Calculated properties

compound	symmetry	method	result
OsAl	Pm-3m	r2SCAN meta-GGA	reflectance (450 nm) 18 %; reflectance (550 nm) 69 %; reflectance (633 nm) 87 %; reflectance (650 nm) 89 %
Am<sub>5</sub>CmN<sub>6</sub>	C2/m, No. 12	r2SCAN meta-GGA	states at the Fermi level 0.83 per eV per atom